Computed values

Calculations on AlBeMgAgTe₄ (space group Pc) (face: (0 1 0)) with a search for surface states (r2SCAN+rVV10) yield a theoretical energy gap at the crystal face of 2.27 eV.
With a search for surface states (r2SCAN), we obtain for BeSi₄O₉ (space group C2) a theoretical energy gap at the crystal face of 5.53 eV.
Calculations on ZnBeGe2N4 (space group Pmn21) with a search for surface states (r2SCAN) yield a theoretical energy gap at the crystal face of 2.75 eV.
Calculations on Nd₃AsSe₃ (space group R3c) (face: (1 0 0)) with a search for surface states (r2SCAN+rVV10) (remark: 4f levels left out) yield a theoretical energy gap at the crystal face of 0.63 eV.